[LDA] Ge5C (Imm2, orthorhombic): DOS near E_F (about ±0.2 eV) = 0.073 states/eV per atom
[rSCAN] Sn2Si3C3 (Pm, monoclinic), under biaxial strain of +0.5% in the (100) plane: DOS near E_F (about ±0.2 eV) = 0.174 states/eV per atom
[BEEF-vdW] TaNbAl6 (P4/mmm, tetragonal), at the lattice parameters of TaNbW6: DOS near E_F (about ±0.2 eV) = 1.066 states/eV per atom
[rev-vdW-DF2] PbSi3Ge4 (R3m), -2.25% biaxial strain in the (0001) plane, other dimensions held: DOS near E_F (about ±0.2 eV) = 0.167 states/eV per atom, strain energy E_s = 11.93 meV per atom, ⟨σ_∥⟩ (tension positive) = -3.452 GPa